ZrSiO4 (Imm2), +1.2% shear strain between [100] and [001] | PET-OMat-S (machine-learned potential) | energy relative to the unstrained cell 0.160 meV/atom | shear stress 0.193 GPa
NiAgIr2 (P4mm) | GGA-PBE | computed band gap 0.00 eV